Calculated properties

* CuBS2 (P4_12_12): r2SCAN+rVV10 compression modulus 115 GPa
* Ti2W2AlC3 (P63/mmc): r2SCAN compression modulus 253 GPa
* NbNi6Si (Pm-3m): r2SCAN compression modulus 232 GPa
* Cu2SiO3 (P222_1): r2SCAN compression modulus 31 GPa
* Ca2Cd2ZrSi3O12 (I41/acd): r2SCAN compression modulus 151 GPa
* Ca2Sb2O5 (P21/m): r2SCAN compression modulus 34 GPa
* LiPtRhO4 (P2/m): r2SCAN compression modulus 70 GPa
* Ni8Nb15MoO48 (P1): r2SCAN+U compression modulus 168 GPa
* Zr5Cu16Zn3 (P-43m): r2SCAN compression modulus 140 GPa
* Ba2Sr2NiFeMo2O12 (R-3m): r2SCAN compression modulus 157 GPa
* LiAgZn4Al2O8 (Pm): r2SCAN compression modulus 126 GPa
* Zr2WCd2 (I4/mmm): r2SCAN compression modulus 102 GPa
* Ra3LaPd4 (P21/m): r2SCAN compression modulus 32 GPa
* Ta4Mo3S14 (R3): r2SCAN compression modulus 42 GPa
* Cu3Mn2Ta2O12 (Pn-3): r2SCAN+U compression modulus 233 GPa
* ScHf8TiN12 (C2/m): LDA compression modulus 241 GPa